| compound | symmetry | theory | volume per atom [Å³/atom] |
|---|---|---|---|
| GeSiO₄ | P2₁/c, monoclinic | DFT (r2SCAN) | 8.5 |